Simulation summary

1. N(ads) as an atomic adsorbate on Al-terminated Ni2Al3(10-11): rev-vdW-DF2 nearest-neighbour N_ads–Al_surf distance 1.92 Å
2. CH2N on η2-CuAl(001), Al/Cu termination, axes chosen so that b < c < a: rev-vdW-DF2 nearest-neighbour N_ads–Al_surf distance 2.01 Å, C-H bond length of the adsorbed species 1.10 Å, C-N bond length of the adsorbed species 1.28 Å